Formula & Space group & Functional & Onset of direct absorption at 1 per μm [eV] & Theoretical onset above band gap [eV] & Onset of direct absorption at 10 per μm [eV] & Direct absorption at 589 nm [per μm] & Efficiency of an ideal solar cell 0.5 μm thick by direct absorption [%] \\
\hline
CrLi$_{4}$SbO$_{6}$ & C2 & r²SCAN+U shifted to the HSE06 gap & 5.30 & 0.36 & 5.58 & 0.00 & 0.0 \\
MoNa$_{2}$CsF$_{6}$ & P2$_{1}$/c & r²SCAN+U shifted to the HSE06 gap & 6.97 & 3.11 & 8.26 & 0.00 & 0.0 \\
Zr$_{2}$NpBa$_{3}$O$_{9}$ & P$\bar{3}$m1 & r²SCAN shifted to the HSE06 gap & 3.50 & 0.14 & 6.14 & 0.00 & 1.4 \\
AuNiF$_{5}$ & C2/c & r²SCAN+U shifted to the HSE06 gap & 3.28 & 0.05 & 4.03 & 0.00 & 2.3 \\